Relaxed structures from a DFT study of the reaction OH* → H* + O* on Si-terminated Mo3Si(110) precovered with 11.8 O per nm²

They can include metastable forms and reference structures, such as a clean host or a free molecule. Learned potentials proposed many of the starting structures, and made any amorphous part.

A slab (Mo48O16Si24), relaxed in rev-vdW-DF2 with the first 32 atoms held:
88
Lattice="11.9807 0 0 -3.9936 11.2955 0 0 0 22.5" pbc="T T F"
Si 5.99 0 6
Si 9.984 1.412 6
Si 1.997 2.824 6
Si 5.99 4.236 6
Si -1.997 5.648 6
Si 1.997 7.06 6
Si 5.99 8.472 6
Si -1.997 9.884 6
Mo 0.499 0.706 6.865
Mo 3.494 0.706 6.865
Mo -0.499 3.53 6.865
Mo 8.486 3.53 6.865
Mo 4.493 6.354 6.865
Mo 7.488 6.354 6.865
Mo 0.499 9.178 6.865
Mo 3.494 9.178 6.865
Mo 7.987 0.706 7.729
Mo 5.99 2.118 7.729
Mo 3.994 3.53 7.729
Mo 1.997 4.942 7.729
Mo 0 6.354 7.729
Mo -1.997 7.766 7.729
Mo 7.987 9.178 7.729
Mo 5.99 10.589 7.729
Mo 1.498 2.118 8.594
Mo 10.483 2.118 8.594
Mo 6.489 4.942 8.594
Mo 9.485 4.942 8.594
Mo 2.496 7.766 8.594
Mo 5.491 7.766 8.594
Mo -1.498 10.589 8.594
Mo 1.498 10.589 8.594
Si 3.966 1.438 9.45
Si 0.029 4.219 9.437
Si 0.01 8.437 9.441
Si 11.977 -0.001 9.464
Si 7.95 2.815 9.471
Si 4.006 5.644 9.452
Si 7.987 7.079 9.507
Si 3.987 9.887 9.489
Mo 9.409 0.674 10.34
Mo 6.479 0.756 10.325
Mo 1.459 6.314 10.261
Mo -1.443 6.39 10.347
Mo 5.45 3.499 10.356
Mo 2.52 3.609 10.353
Mo 6.507 9.226 10.367
Mo -2.498 9.149 10.511
Mo 10.008 3.5 11.023
Mo 0.109 10.544 10.965
Mo 2.024 0.742 11.094
Mo 4.018 7.693 11.132
Mo -0.006 2.056 11.208
Mo 8.078 4.922 11.154
Mo 2.035 9.217 11.231
Mo 5.983 6.268 11.256
Mo 4.463 1.956 12.081
Mo 0.47 4.962 12.074
O -1.63 10.26 12.084
Mo 7.425 2.039 12.19
Mo 3.389 4.963 12.232
Mo 8.496 7.554 12.157
Mo 4.468 10.681 12.192
Mo 7.389 10.666 12.163
Mo -0.481 7.46 12.26
Si 1.835 2.815 12.739
Si 2.052 7.078 12.68
Si 5.921 4.224 12.83
Si 5.802 8.473 12.764
O 2.669 1.452 13.145
O 8.695 5.661 13.092
O 11.337 1.21 13.168
Si 9.941 2.118 13.244
O 2.615 10.022 13.18
Si 10.034 4.716 13.294
O 6.698 7.182 13.252
Si 1.183 10.876 13.277
O 5.678 1.151 13.549
O 4.485 3.748 13.523
O -1.909 8.272 13.544
O 8.683 1.062 13.564
O 7.152 3.515 13.602
O 1.865 4.193 13.639
O -0.709 5.777 13.63
O 5.945 9.886 13.622
Si -1.756 9.959 13.877
O -0.072 10.268 14.185
O 10.019 3.4 14.323
